[PBEsol] Ir_4/MgO(100) (clean surface), lowest-energy geometry found, no chemical reaction with the support (remark: the same calculation in r2SCAN+rVV10 missed its lab check): island binding energy per atom with respect to well-separated adatoms (> 0 if bound) = 2.65 eV, E_(N−1) + E1 − EN (adsorbed clusters and isolated adatom) = 4.03 eV, formation energy per metal atom (reference: bulk metal) = 3.31 eV, Eb/n relative to isolated gas-phase atoms (positive = bound) = 5.07 eV, reaction energy for dissociation into adsorbed fragments of 2 and 2 atoms = 4.97 eV